Calculated properties

| Compound | Symmetry | Case | Theory | Remark | Result |
|---|---|---|---|---|---|
| Sc2TaN3O | Immm | - | BEEF-vdW | doubtful: the gap is so narrow that the bands may be inverted | average electron effective mass 0.22 m_e |
| Nb3Cr2 | I4/mmm | - | r2SCAN meta-GGA | - | atomic volume 15.3 Å3/atom |
| iridium(IV) oxide | R-3m | - | DFT-LDA | - | DOS near E_F (about ±0.2 eV) 0.849 states/eV per atom; ⟨v_F⟩ 2.405 10⁵ m/s |
| Ti5Cd3 | Cmmm | - | r2SCAN+SOC | - | atomic volume 18.1 Å3/atom |
| PtAgF6 | R-3 | relaxed from R-3 | SevenNet-l3i5 (machine-learned potential) | - | atomic volume 15.3 Å3/atom |
| Sc2Zr2Se3S3 | Pm | - | r2SCAN meta-GGA | - | G_VRH 37.58 GPa; modulus of elasticity (Hill average) 89.40 GPa; Poisson's ratio from the Hill-averaged bulk and shear moduli 0.190; longitudinal sound velocity v_l (polycrystalline) 4.754 km/s; polycrystalline shear wave velocity 2.942 km/s; Debye temperature Θ_D from the average sound velocity 338.9 K |
| Ru3Ni3GeSi5 | P4mm | - | r2SCAN meta-GGA | - | crystallographic density D_x 7.675 g/cm^3; average distance from each atom to its closest neighbor 2.367 angstrom; unit-cell edge length a 3.128 angstrom; c-axis lattice parameter 15.31 angstrom; average first-shell bond length around the Ru site 2.662 angstrom |
| AgIn | P6/mmm | - | GGA-PBEsol | - | heat of formation -0.01 eV per atom |